First-principles data

Calculations on (001)-oriented polar orthorhombic HfO₂ (space group Pca2_1) between short-circuited titanium-terminated TiN(111) electrodes (8 cation planes thick, rock-salt TiN strained to fit the film, abrupt single-domain model, polarization counted from cubic fluorite, with 1/2 O added for each outermost cation at its top interface, polarized away from the top interface, planes counted from the interface that the polarization points away from) with r2SCAN+rVV10 (remark: not checked against measurements) yield an out-of-plane polar cation-anion offset in cation plane 7 of 0.30 Å.